[ωB97M-V/C-PCM//B3LYP-D4] Si–Si bond scission in SiHF2-SiH3 (Si cluster model) by aqueous F⁻ in the presence of NH4⁺, 3 further explicit waters, etchant at 1 mol/L, its parts already together, associative path (remark: this method missed its lab check): Δ‡G at 25 °C (greatest increase from the reactants or any preceding local minimum, counting those off the path) = 76.4 kJ mol⁻¹, log10 of the Eyring rate constant per bond (s⁻¹) at 25 °C and 1 M preassociated etchant = -0.6
[PBE0-D3(BJ)/SMD//B3LYP-D4] the aqueous cleavage of the Si-N bond of Si(NH2)3-NHSiH3 (a cluster model of silicon nitride) by HF with H3PO4, 3 further explicit waters, etchant at 1 mol/L, its parts already together, an alternative to the lowest path found, associative path (remark: this method missed its lab check; the vibrations don't confirm a saddle; ωB97M-V's Si-N barriers are far below those from measured etch rates): effective activation Gibbs energy at 25 °C (maximum rise above the lowest preceding minimum, reactants included) = 45.8 kJ mol⁻¹
[ωB97M-V/SMD//B3LYP-D4] aqueous-phase scission of the germanium–oxygen bond in GeH(SiH3)2-OH (a molecular model for SiGe) by H2O2 (whose oxygen–oxygen bond stays intact), 3 further explicit waters, etchant at 1 mol/L, an alternative to the lowest path found, associative path (remark: this method missed its lab check): effective activation Gibbs energy at 25 °C (maximum rise above the lowest preceding minimum, reactants included) = 95.1 kJ mol⁻¹
[PBE0-D3(BJ)/SMD//B3LYP-D4] the aqueous cleavage of the Si-Si bond of SiH(OH)-SiH2 in the ring SiH(OH)(SiH2)5 (a cluster model of amorphous silicon) by F⁻, 3 further explicit waters, etchant at 1 mol/L, associative path (remark: this method missed its lab check; rough, as its top isn't a saddle): effective activation Gibbs energy at 25 °C (maximum rise above the lowest preceding minimum, reactants included) = 51.9 kJ mol⁻¹, common logarithm of the transition-state theory (TST) rate per bond per second in 1 molar etchant at 25 °C = 3.7
[r2SCAN-D4/SMD//B3LYP-D4] oxidation of the Si–Si bond in the silicon cluster model SiH(SiH3)2-SiH3 by HO2⁻ in aqueous solution, no further explicit waters, etchant at 1 mol/L, an alternative to the lowest path found, multistep oxidation (remark: this method missed its lab check; rough, as a constrained structure stands in for a saddle; with so few waters the barrier may be far off): effective activation Gibbs energy at 25 °C (maximum rise above the lowest preceding minimum, reactants included) = 28.5 kJ mol⁻¹
[r2SCAN-D4/SMD//B3LYP-D4] aqueous cleavage of the Si-O bond of Si-OH at a corner of the cage Si4O6, whose other corners bear H (a cluster model of SiO2) by water (helped by H3PO4), 3 further explicit waters, etchant at 1 mol/L, associative path (remark: this method missed its lab check; a structure keeps a stray imaginary mode): effective activation Gibbs energy at 25 °C (maximum rise above the lowest preceding minimum, reactants included) = 48.2 kJ mol⁻¹, common logarithm of the transition-state theory (TST) rate per bond per second in 1 molar etchant at 25 °C = 4.4
[ωB97M-V/SMD//B3LYP-D4] aqueous reaction Si(OH)3-NHSiH3 + HF2⁻ (Si–N scission, SiN_x cluster model), no further explicit waters, etchant at 1 mol/L, associative path (remark: this method missed its lab check; with so few waters the barrier may be far off; ωB97M-V's Si-N barriers are far below those from measured etch rates): effective activation Gibbs energy at 25 °C (maximum rise above the lowest preceding minimum, reactants included) = 41.3 kJ mol⁻¹, common logarithm of the transition-state theory (TST) rate per bond per second in 1 molar etchant at 25 °C = 5.6, log k2 (Eyring, per bond, k2 in M⁻¹ s⁻¹, 25 °C, infinite dilution) = 6.4
[ωB97M-V/SMD//B3LYP-D4] F⁻-induced Si-O bond rupture with NH4⁺ present in the Si(OH)F2-OSi(OH)3 cluster model of SiO2 in aqueous media, 3 further explicit waters, etchant at 1 mol/L, its parts already together, an alternative to the lowest path found, associative path (remark: this method missed its lab check): effective activation Gibbs energy at 25 °C (maximum rise above the lowest preceding minimum, reactants included) = 67.9 kJ mol⁻¹